Computed values

Q: What does PET-MAD-S 1.6 (machine-learned potential) give for lanthanum-site yttrium (site 1 of 2) in La₆Sb₅Se (C2/m) (1 of 18 replaced)?
A: The substitution energy is 0.38 eV.

Task: estimate the r²SCAN result for S substituting for N in Lu2C3N6 (R32) (1 in 24).
Answer: substitution energy 2.41 eV

Task: estimate the r2SCAN+D3(BJ) result for molybdenum-site tantalum (site 1 of 2) in titanium molybdenum vanadium sulfide TiMo₂VS₈ (P3m1) (1 of 6 replaced).
Answer: substitution energy -0.65 eV

Q: What does HSE06 give for yttrium-site hafnium (next to 6 S) in Y₆Se₂S₃ (C2/m) (1 of 18 replaced)?
A: The substitution energy is 2.21 eV.

Task: estimate the PBEsol result for N substituting for B in CaPt3B (P-6m2) (1 in 6).
Answer: substitution energy 4.36 eV

Q: What does HSE06 give for silicon-site arsenic (next to 3 Ge, 3 Mo, 2 Si and 2 Ta) in TaMo₃Ge₄Si₄ (Pm) (1 of 8 replaced)?
A: The substitution energy is -0.11 eV.

Q: What does PBEsol give for indium-site gallium (6-fold site) in Ni₂Ag₂In₅Bi intermetallic (P3m1) (1 of 15 replaced)?
A: The substitution energy is -0.22 eV.

Q: What does r²SCAN give for Ni substituting for Pd in PdCu7 (Fm-3m) (1 in 4)?
A: The substitution energy is 0.40 eV.